How well do first-principles methods describe orthorhombic Fe2Mo3O12?

### Thermal expansion at 300 K
| source | value | notes |
|---|---|---|
| a learned potential, quasi-harmonic to first order, on a structure that the potential relaxed and DFT didn't | 1.5 10⁻⁶/K | calculated |
| expt. | -14.82 10⁻⁶/K | orthorhombic, above the phase transition, bulk dilatometric value, thermodilatometry |